At the r²SCAN+rVV10 on rescaled r²SCAN geometries level, I trapped at a vacancy in platinum (space group Fm3̄m) (I next to 12 Pt, including the vacancy's formation, I taken from I2 gas) (remark: not checked against measurements; run without spin, though r2SCAN would give the crystal moments) shows a solution energy (without zero-point energy) of 2.35 eV and a solution energy (with zero-point energy from r2SCAN) of 2.36 eV. According to r²SCAN+rVV10 on rev-vdW-DF2 geometries, an ordered monolayer of the alcohol C12H26O (R-OH → RO* + ½ H2, R = dodecyl) on unfunctionalized RuAl(110) (5.32 molecules per nm², 2 per cell) (remark: not checked against measurements; r2SCAN+rVV10's magnetism here may be an artefact) has a reaction energy per molecule (from the uncoated surface and the gas, negative if favourable) of -1.91 eV and a work function of the uncoated surface of 4.81 eV. At the HSE06-D3(BJ)//r²SCAN+rVV10 level, the etch reaction CdF2(s) + HNMe2(g) → CdF(NMe2)(g) + HF(g) of bulk CdF2 (space group Fm-3m) (remark: only r2SCAN+rVV10 has a lab check's verdict) shows an overall reaction energy per atom removed of 3.49 eV. According to r2SCAN, Y migration by the vacancy mechanism in MoSi2 (space group I4/mmm) (on Mo's site, paired with a vacancy of Mo) (remark: this method missed its lab check; may not be converged with the cell's size; an upper bound) has an activation energy of diffusion at a fixed vacancy concentration of 5.07 eV. At the LAK on r²SCAN geometries level, an O atom (bonded to 2 Ga; to 1 In and 2 Ga without the defect; 3.63 Å from the defect) at interstitial H (charge -1; as a hydroxyl; nearest metals Ga at 2.5 Å, Ga at 2.6 Å, Ga at 2.8 Å, Ga at 3.0 Å and Ga at 3.2 Å) in amorphous oxide of In and Ga in the atomic ratio 1:5 (remark: such values missed their lab check; a learned potential made the glass; metals trap two of the electrons, and in HSE06 such forms are almost never as stable as charge +1; includes a lasting rearrangement of the glass; the sign means little, as η is near 1) shows a quadrupole coupling C_Q of ¹⁷O of -4.01 MHz. According to RPBE on rescaled r²SCAN geometries, a free-standing 0.74 nm diameter [111] nanowire of Al1 Mo3 (space group Pm3̄n) (24 atoms per repeat, as Al6Mo18, 300 K, current along the wire) (remark: not checked against measurements; functionals differ widely on its moments) has a ballistic conductance of 3.88 G₀, a ballistic conductance per cross-sectional area of 0.696 ×10¹⁵ S/m², a ratio to the bulk's ballistic conductance per area of 1.39 and a ratio to the bulk's conductivity (at the same constant relaxation time) of 1.15. At the r²SCAN+rVV10 level, the etch step (*O)Si(OH)3 + H2O(g) → *OH + Si(OH)4(g) (H2O breaking the last Si-O back bond; once the site has reacted with 2 H2O) on amorphous Si2N2O with 1.7 NH2, 3.4 OH and 3.4 NH per nm² (at the Si that starts bonded to O at 1.62, O at 1.62, O at 1.63 and O at 1.63 Å, whose 1.62 Å bond breaks, 1.18 nm² cell) (remark: this method missed its lab check on barriers; its edge-sharing tetrahedra may be unusually reactive; one patch of a glass that a learned potential made; one site of one small amorphous model; the surface is metastable, as it has a lower form) shows an activation barrier (from the adsorbed state) of 1.50 eV, a transition-state energy (relative to the separated reactants) of 0.89 eV and a reverse barrier (from the adsorbed products) of 1.10 eV. At the transition-state theory on r²SCAN+rVV10 level, a single W adatom on Cu(111) with Ga in a quarter of its top layer (remark: not checked against measurements; functionals disagree on its spin; the added element's arrangement is assumed; the prefactor is assumed, and may be tenfold off) shows a rate per path of exchange with a surface atom (25 °C) of 95 s⁻¹, a rate per path of exchange with a surface atom (100 °C) of 10000 s⁻¹, a rate per path of exchange with a surface atom (250 °C) of 2.1e+06 s⁻¹ and a rate per path of exchange with a surface atom (400 °C) of 4e+07 s⁻¹. According to optB86b-vdW, a MoS₂ multilayer of 5 layers stacked AbA BaB AcA CaC AcA (sites lettered from the bottom, anions in capitals) (remark: not checked against measurements; this method probably binds layers somewhat too strongly) has an interlayer binding energy (per interface) of 25.31 meV/Å². According to r²SCAN with HSE06 band edges, a Crᵢ center in cubic dysprosium oxide (in the growth that favours it most, with chemical potentials relative to the elements of 0 eV for Cr) (remark: a lower state may be missing; an unsure finite-size correction; the guest's 4f shell is frozen; not checked against measurements) has a formation energy with Fermi level at valence band top (charge +5) of -7.70 eV, a formation energy with Fermi level at valence band top (charge +4) of -7.65 eV, a formation energy with Fermi level at valence band top (charge +3) of -6.92 eV and a formation energy with Fermi level in mid gap of 1.26 eV. According to r²SCAN+rVV10, SiMe3(NMe2) adsorbed on bare rutile GeO2(110) (coverage 0.93 per nm², intact) (remark: at best metastable, as a reacted form is lower in r2SCAN+rVV10) has a shortest bond from adsorbate N to surface Ge of 2.25 Å, a largest change in Si-N bond length on adsorption of 0.146 Å, a largest change in C-N bond length on adsorption of 0.051 Å and a largest change in Si-C bond length on adsorption of -0.018 Å. At the r2SCAN level, the Se_As–Vac_As center in zinc-blende gallium arsenide (space group F4̄3m) (net spin 1 μB at charge +1 and 0 μB at charge 0) (remark: one charge is never the lowest (negative U); such energies were too low in their lab check) shows a vertical emission energy if radiative (electron capture at charge +1) of 0.46 eV and a vertical photoionization energy (hole release from charge +1) of 0.50 eV. According to r²SCAN on HSE06 geometries, Fe on Ga's site next to S on N's site in wurtzite GaN (space group P63mc) (charge 0, spin 2, about Cs symmetry, nucleus: Ga with 4 N at 1.92 to 1.97 Å, 2.88 Å from the atom with the most spin, mean of 2 alike) (remark: the isotropic part lacks core polarization; in a test radical the isotropic part was over 25% off the all-electron value) has an isotropic ⁶⁹Ga hyperfine coupling a of 4.20 MHz and an axial ⁶⁹Ga hyperfine coupling b (A∥ = a + 2b) of 0.69 MHz. At the HISS level, the N_O–Vac_Ga center in monoclinic gallium oxide (on the Ga site with 4 O neighbours at a mean 1.84 Å and the O site with 3 Ga neighbours at a mean 1.87 Å, net spin 1 μB at charge +1 and 2 μB at charge 0, in a metastable form at charge +1) (remark: it has rearranged away from the named sites; the same atoms are lower as another defect; one charge is never the lowest (negative U); one vibration describes it poorly; such values missed their lab check) shows a Huang Rhys factor (charge +1, from the geometry of charge 0) of 28, an effective phonon energy (charge +1, along the +1/0 configuration coordinate) of 95 meV and an effective phonon energy (charge 0, along the +1/0 configuration coordinate) of 51 meV. According to LAK ΔSCF on r²SCAN geometries, a Ga atom (neighbours O at 1.84, 1.84 and 1.85 Å; H at 1.67 Å; nearest metal Zn at 3.04 Å; 1.67 Å from the defect) at an O vacancy holding one H (charge +1; as H on metal; the missing O was bonded to 1 Ga and 2 Zn; nearest metals Ga at 1.7 Å, Zn at 1.9 Å, Zn at 2.1 Å, Ga at 3.2 Å and Zn at 3.2 Å) in amorphous oxide of Ga and Zn in the atomic ratio 1:5 (remark: not checked against measurements; a learned potential made the glass; without the cell's charged background, about 0.2 eV higher per unit of positive charge) has a core-level Ga 2p binding-energy shift (relative to its element's mean in the defect-free film) of 0.51 eV. At the HSE06 on r²SCAN geometries level, an O atom (bonded to 4 Zn at 1.96 to 2.03 Å) in amorphous oxide of Ga and Zn in the atomic ratio 1:2 (defect-free, quenched sample 7) (remark: such values missed their lab check; a learned potential made the glass) shows a quadrupole coupling C_Q of ¹⁷O of 5.36 MHz. According to PBEsol ΔSCF on r²SCAN+rVV10 geometries, an O atom (bonded to H and C; donating an H bond to O) of intact adsorbed acetic acid on hydroxylated hexagonal La2O3(0001), with 10.0 OH per nm² (coverage 0.83 per nm²) (remark: its lab check passed, but had no case like this; one of several forms of this termination; the surface is metastable, as it has a lower form; at best metastable, as a reacted form is lower; a bond of the surface opens; a little less sure, as it converged slowly) has a core-level O 1s binding energy (from the vacuum level of the adsorbate-free surface, calibrated to one measured line) of 535.63 eV. At the HSE06 on r²SCAN geometries level, an H atom (neighbours Ga at 1.57 Å (which has 3 O); nearest O at 2.49 and 2.64 Å) at an O vacancy with one H 6.0 Å away (charge 0; as H on metal; the missing O was bonded to 1 In and 2 Ga; the metals nearest to the vacant site are In at 2.0 Å, Zn at 2.2 Å, Ga at 2.5 Å, Ga at 3.0 Å and In at 3.1 Å) in a-InGaZnO (In:Ga:Zn = 2:3:1) (remark: not checked against measurements; a learned potential made the glass; this form is never the stable one in HSE06) shows an isotropic ¹H hyperfine coupling of 3.9 MHz, a principal ¹H hyperfine value (smallest in size) of 3.1 MHz, a principal ¹H hyperfine value (middle in size) of 3.3 MHz and a principal ¹H hyperfine value (largest in size) of 5.4 MHz. According to r2SCAN, an In atom (bonded to 5 O at 2.07 to 2.29 Å) in amorphous In-Ga-Zn oxide (In:Ga:Zn = 3:2:1) (defect-free, quenched sample 4) (remark: such values missed their lab check, which had only other elements; a learned potential made the glass) has a quadrupole coupling C_Q of ¹¹⁵In of 149 MHz and a field-gradient asymmetry η of 0.75. According to harmonic transition-state theory on r²SCAN+rVV10//rev-vdW-DF2, the conversion of adsorbed [CH₃][N]1[Si]2[N]([CH₃])[C]12[CH₃] into adsorbed cyclo[C(CH₃)(NCH₃)N(CH₃)Si] on Co(0001) (remark: the same calculation in rev-vdW-DF2 missed its lab check on barriers; further bonds break past the saddle) has a log10 of the forward rate constant in s⁻¹ (200 °C) of 0.6, a log10 of the forward rate constant in s⁻¹ (300 °C) of 2.3 and a log10 of the forward rate constant in s⁻¹ (400 °C) of 3.5. According to PBE0-D3(BJ)//ωB97X-D3(BJ), the gas-phase ligand exchange HfF4 + BBr3 → HfBrF3 + BBr2F (remark: not checked against measurements; part of the path wasn't followed, so the barrier may be higher) has a transition-state enthalpy at 298 K (relative to the separated reactants, singlet path) of -4.9 kJ/mol. At the optB86b-vdW on r²SCAN geometries level, Re on Hf's site in HfB2 (space group P6/mmm) (remark: not checked against measurements; may not be converged with the cell's size) shows a solution energy (against bulk Re and bulk Hf) of 4.02 eV. At the r2SCAN level, the C_O–W_Hf center in ordered Hf₀.₅Zr₀.₅O₂ (space group Pc) (polar orthorhombic phase, Hf and Zr in alternate (001) planes, charge -2, at a 4-fold site of O, C1 symmetry, local vibrational mode: the only one, mainly a stretch of W-C) (remark: its lab check passed, but had no case like this) shows a harmonic wavenumber of 935 cm-1 and a harmonic wavenumber (¹³C in place of ¹²C at the defect's C) of 903 cm-1. According to ωB97M-V//ωB97X-D3(BJ), the gas-phase addition MoO2(acac)2 + HI → MoO(acac)2(OH)I (acac: acetylacetonate) (remark: not checked against measurements) has an activation enthalpy at 298 K (from separated reactants, singlet path) of 59.8 kJ/mol. According to RPBE on rescaled r²SCAN geometries, a free-standing 0.47 nm diameter [100] nanowire of Al3Zr (space group I4/mmm) (D023 structure, 4 atoms per repeat, as Al3Zr, 300 K, current along the wire) (remark: not checked against measurements; functionals differ widely on its moments; very sensitive to the Fermi level) has a ballistic conductance (Fermi level shifted by -0.2 eV) of 2.44 G₀, a ballistic conductance (Fermi level shifted by -0.1 eV) of 2.64 G₀, a ballistic conductance (Fermi level shifted by +0.1 eV) of 1.62 G₀ and a ballistic conductance (Fermi level shifted by +0.2 eV) of 1.99 G₀. At the r²SCAN+rVV10 level, the band of the wag of BH2 bonded to two Si (one mode per cell) at the reacting site after the step B2H6(g) → BH3* + BH3(g) (at the two atoms of one dimer (bare Si and bare Si)) on otherwise H-covered Si(001)-2×1 (2.4 nm² cell) (remark: not checked against measurements; the product may have lower forms) shows an infrared intensity (per cell, field normal to the surface) of 1.7 km/mol. According to HSE06, interstitial carbon near the 4H-SiC(0001)/Al₂O₃ interface (5.4 Å into the 4H-SiC from interface 2, the C face, (000-1), of 4H-SiC against Al2O3, bonded to 1 C + 2 Si at charge +2, bonded to 4 Si at charge -2) (remark: one site in one model; this method missed its lab check) has a transition level above valence band of 4H-SiC (+1/0) of 1.58 eV, a transition level below conduction band of 4H-SiC (+1/0) of 1.56 eV, a transition level above valence band of amorphous Al2O3 (+1/0) of 4.14 eV and a transition level below conduction band of amorphous Al2O3 (+1/0) of 1.30 eV. At the r²SCAN+rVV10 level, the reaction Zr-O + HCl → Zr-Cl + H-O of one molecule with one Zr-O bond in a-Zr₂Al₂O₇ (at one 2.17 Å bond picked as typical, with the attacked Zr bonded to 8 O, and the leaving O to 1 Al and 2 Zr at angles of 97° and 112° to the bond, in the product) (remark: a learned potential made the glass; other bonds change too; the molecule splits at another bond first; the attacked bond doesn't fully break) shows a distance from the attacked Zr to the leaving O of 2.29 Å, a distance from the attacked Zr to the molecule's Cl of 2.87 Å, a distance from the molecule's Cl to the transferred H of 3.48 Å and a distance from the leaving O to the transferred H of 0.98 Å. At the ωB97M-V/SMD//B3LYP-D4 level, rupture of the B-N bond of the B(NH₂)(OH)-NHB(NH₂)₂ cluster model of BN by water, aqueous (3 further explicit waters, in pure water, associative path) (remark: this method missed its lab check) shows a Gibbs energy of the reactant complex relative to the separated reactants (25 °C) of 16.3 kJ/mol, a Gibbs energy of the first intermediate relative to the separated reactants (adduct, 25 °C) of 77.7 kJ/mol, a Gibbs energy of the second transition state relative to the separated reactants (3 H transfers, 25 °C) of 85.9 kJ/mol, a Gibbs energy of the second intermediate relative to the separated reactants (adduct, 25 °C) of 8.4 kJ/mol, a Gibbs energy of the third intermediate relative to the separated reactants (adduct, 25 °C) of 33.2 kJ/mol and a Gibbs energy of the fourth transition state relative to the separated reactants (H transfer, 25 °C) of 34.2 kJ/mol. At the PBEsol + non-self-consistent spin-orbit coupling on rescaled r²SCAN geometries level, a free-standing 0.52 nm thick (010) film of palladium monosilicide (space group Pnma) (3 atomic layers) shows a density of states at the Fermi level of 0.342 states/(eV atom). At the HSE06-D3(BJ)//r²SCAN+rVV10 level, the etch step *Mg + *OH + HBr(g) → *Mg-Br + H2O(g) (HBr turning OH into H2O; once the site has reacted with 1 HBr) on (100) face of MgO with no preadsorbed species (1.41 nm² cell) (remark: not checked against measurements; includes a rearrangement after desorption) shows a desorption energy of the gaseous product of 0.12 eV. According to r²SCAN with HSE06 band edges, a Ca_Te center in alpha-tellurium dioxide (space group P4₁2₁2) (in the growth that favours it most, with chemical potentials relative to the elements of -6.73 eV for Ca and -0.97 eV for Te) (remark: not converged with the cell's size; not checked against measurements) has a formation energy with Fermi level at valence band top (charge 0) of 2.79 eV, a formation energy with Fermi level at valence band top (charge -1) of 4.27 eV, a formation energy with Fermi level at valence band top (charge -2) of 5.31 eV and a formation energy with Fermi level in mid gap of 1.14 eV.